{"compound": "lead selenide (PbSe)", "system": "ultrathin sheet", "method": "PW91", "lowest optical phonon at the zone centre (negative if imaginary) [cm⁻¹]": 34.55}
{"compound": "NiSi2", "space_group": "Fm-3m", "method": "AM05", "remark": "without LO-TO splitting", "highest zone-center phonon frequency [cm⁻¹]": 336}
{"compound": "SnSSe", "system": "ultrathin sheet, ε_biax = +4.8% in plane", "method": "MACE-MPA-0 (machine-learned potential)", "lowest optical phonon at the zone centre (negative if imaginary) [cm⁻¹]": 130.6}
{"compound": "YGa2AlN4", "space_group": "Pm", "method": "PET-OMAD-S+D3(BJ) (machine-learned potential)", "shear modulus (Hill average) [GPa]": 65.71, "Young's modulus (Hill average) [GPa]": 173.8}
{"compound": "BaSrMn₂O₆", "space_group": "P-6m2", "system": "(0001)-layered antiferromagnetic order", "method": "MS2", "remark": "doubtful: it includes the strain energy of another functional's geometry", "energy relative to the ferromagnetic start [meV per Mn atom]": -193.4}
{"compound": "TaSbO₅", "space_group": "Pmmm", "method": "PBEsol", "volume [Å³ per atom]": 13.8}
{"compound": "umangite (Cu₃Se₂)", "system": "biaxially strained by +2.25% in the (001) plane", "method": "PBE", "density of states within about 0.2 eV of the Fermi level [states/eV per atom]": 0.834}
{"compound": "In₂Al₂N₃P", "space_group": "Pmm2", "method": "MS2", "volume [Å³ per atom]": 14.9}
{"compound": "niobium phosphide (NbP)", "space_group": "P-6m2", "method": "optB88-vdW", "density of states within about 0.2 eV of the Fermi level [states/eV per atom]": 0.353, "mean Fermi velocity [10⁵ m/s]": 2.878}
{"compound": "ordered In₀.₇₅Ga₀.₂₅N", "space_group": "Amm2", "method": "PET-OMat-S (machine-learned potential)", "shear modulus (Hill average) [GPa]": 63.62, "Young's modulus (Hill average) [GPa]": 163.4, "Poisson's ratio (Hill average)": 0.284, "Vickers hardness (empirical estimate) [GPa]": 9.606, "longitudinal speed of sound in a polycrystal [km/s]": 5.693, "transverse speed of sound in a polycrystal [km/s]": 3.124}
{"compound": "D03 Ni₃Sn", "method": "PBEsol", "formation energy [eV per atom]": -0.17, "measured": "Ni3Sn (P63/mmc): formation enthalpy = -97.3 kJ/mol (298 K)"}
{"compound": "Nb2O5", "space_group": "P2/m", "system": "-2% uniaxial strain along [010]", "method": "r2SCAN", "longest distance from O to its first shell of neighbours [Å]": 2.220, "mean transverse strain [%]": 0.455}